Computed values

hybrid DFT (HSE06) gives Lu₃ScH₄O₄Se₄ in Cm, monoclinic a density of 6.325 g/cc, an average nearest-neighbor distance of 1.736 angstrom, a lattice parameter a of 11.15 angstrom, a unit-cell parameter b of 7.781 angstrom, a lattice parameter c of 6.501 angstrom and an interaxial angle β in the conventional cell of 117.3 degrees.

DFT (r2SCAN) predicts that CoNi₃Mn₄ in Im-3m, cubic has a density of 7.690 g/cc, an average nearest-neighbor distance of 2.517 angstrom, a lattice parameter a of 5.813 angstrom, an average distance d_avg from Ni to the 8 nearest atoms of 2.517 angstrom and an average distance d_avg from Co to the 8 nearest atoms of 2.517 angstrom.